r2SCAN meta-GGA predicts that CuEuSb (No. 194) has a ΔE_f of -0.84 eV/atom.
r2SCAN+U gives AgCoS₂O₈ (No. 12) a ΔE_f of -1.33 eV/atom.
r2SCAN meta-GGA predicts that PrB₂O₄Cl (No. 2) has a ΔE_f of -2.91 eV/atom.
r2SCAN+rVV10 gives MoWSe₄ (No. 187) a ΔE_f of -0.68 eV/atom.
r2SCAN meta-GGA predicts that barium metatantalate (BaTa₂O₆) (No. 162) has a ΔE_f of -3.27 eV/atom.
r2SCAN meta-GGA gives strontium borohydride (Sr(BH₄)₂) (No. 60) a ΔE_f of -0.43 eV/atom.
r2SCAN+U predicts that FeCuLuBaO₅ (No. 99) has a ΔE_f of -2.46 eV/atom.
r2SCAN meta-GGA predicts that YPtIn (P-62m) has a ΔE_f of -1.13 eV/atom.
r2SCAN+U gives BaCr₂P₄O₁₄ (No. 2) a ΔE_f of -2.66 eV/atom.
r2SCAN meta-GGA predicts that α-magnesium hydride (No. 136) has a ΔE_f of -0.27 eV/atom. When it is measured, the formation enthalpy is -75.3 kJ/mol (rutile).
r2SCAN+rVV10 gives SmNa₂RbI₆ (No. 146) a ΔE_f of -1.56 eV/atom.
r2SCAN+U gives Ni2Ge3O8 (C2/m) a ΔE_f of -1.66 eV/atom.
r2SCAN meta-GGA predicts that PZT 75/25 (Pb₄Zr₃TiO₁₂) (No. 1) has a ΔE_f of -2.66 eV/atom.
r2SCAN meta-GGA gives barium pyrovanadate (Ba₂V₂O₇) (No. 2) a ΔE_f of -3.00 eV/atom.
r2SCAN+U predicts that Co₃NiAgO₈ (No. 12) has a ΔE_f of -0.84 eV/atom.